First-principles data

Within PET-MAD-S 1.6 (machine-learned potential), tetragonal ScCsBrCl₂ (P4/mmm, #123) is found to have a Hill-averaged shear modulus GH of 19.52 GPa, a Young's modulus (Voigt–Reuss–Hill average) of 49.28 GPa and a highest Γ-point phonon frequency of the simulation cell of 286.1 cm-1. monoclinic NiPtCo₂Si₄ (Pm, #6) was studied in PET-OMat-S (machine-learned potential), where its Hill-averaged shear modulus GH equals 78.37 GPa, its Young's modulus (Voigt–Reuss–Hill average) equals 205.3 GPa and its Poisson's ratio (Voigt–Reuss–Hill average) equals 0.310. Within PET-MAD-S 1.6 (machine-learned potential), orthorhombic ordered WSi₁.₅Ge₀.₅ (Amm2, #38) is found to have a Hill-averaged shear modulus GH of 163.0 GPa, a Young's modulus (Voigt–Reuss–Hill average) of 381.6 GPa, a Poisson's ratio (Voigt–Reuss–Hill average) of 0.171, a polycrystalline P-wave velocity of 6.237 km/s, a vt (polycrystal) of 3.930 km/s and an elastic Debye temperature θD of 537.5 K. MgZn3O4 (P-43m) was studied in rigid-ion Morse (force field), where its Hill-averaged shear modulus GH equals 35.85 GPa, its Young's modulus (Voigt–Reuss–Hill average) equals 99.27 GPa and its excess enthalpy over a mechanical mixture of F4̄3m ZnO and F4̄3m MgO equals -0.14 meV atom⁻¹. Experiment gives ZrO2 (Fm-3m) a Young's modulus of 200 GPa (cubic, ceramic, 293 K) and a Poisson's ratio of 0.31 (cubic, 298 K). Experiment gives ZrO2 (baddeleyite, P21/c) a shear modulus of 97 GPa. Experiment gives ZrO2 (phase not stated) a longitudinal speed of sound of 7020 m/s, or 7.02 km/s (ceramic, sample density 5.70 g/cm3) and a transverse speed of sound of 3660 m/s (ceramic, sample density 5.70 g/cm3). Within PBEsol, cubic zirconia is found to have a Hill-averaged shear modulus GH of 111.1 GPa, a Young's modulus (Voigt–Reuss–Hill average) of 290.9 GPa, a Poisson's ratio (Voigt–Reuss–Hill average) of 0.309, a polycrystalline P-wave velocity of 7.997 km/s, a vt (polycrystal) of 4.203 km/s and an elastic Debye temperature θD of 632.2 K. Within MACE-MPA-0 (machine-learned potential), rhombohedral AlInScYO₆ (R3, #146) is found to have a Hill-averaged shear modulus GH of 72.21 GPa, a Young's modulus (Voigt–Reuss–Hill average) of 189.5 GPa, a second-order elastic constant C11 of 292.5 GPa, a second-order elastic constant C12 of 146.3 GPa, a second-order elastic constant C13 of 101.1 GPa and a second-order elastic constant C33 of 245.7 GPa. When LiTaO3 (R3c) is measured, the shear modulus is 92.02 GPa (trigonal, 298 K, Hill average of single-crystal elastic constants), the Young's modulus is 200 GPa (approximate value), the C11 is 233 GPa (trigonal, single crystal), the C12 is 47 GPa (trigonal, single crystal, constant electric field), the C13 is 80 GPa (trigonal, single crystal, constant electric field) and the C33 is 282.7 GPa (trigonal, single crystal, 293 K, ultrasonic). ferroelectric lithium tantalate (R3c, #161) was studied in r2SCAN, where its Hill-averaged shear modulus GH equals 92.92 GPa, its Young's modulus (Voigt–Reuss–Hill average) equals 226.3 GPa, its second-order elastic constant C11 equals 241.4 GPa, its second-order elastic constant C12 equals 53.26 GPa, its second-order elastic constant C13 equals 84.87 GPa and its second-order elastic constant C33 equals 285.1 GPa. monoclinic Co₂Fe₂Mn (C2/m, #12) was studied in MEAM (force field) (remark: doubtful: it relaxed to a cell whose proportions differ from the given one's by over 8%), where its Hill-averaged shear modulus GH equals 49.20 GPa, its Young's modulus (Voigt–Reuss–Hill average) equals 135.9 GPa, its Poisson's ratio (Voigt–Reuss–Hill average) equals 0.381, its polycrystalline P-wave velocity equals 5.585 km/s, its vt (polycrystal) equals 2.450 km/s and its elastic Debye temperature θD equals 364.6 K.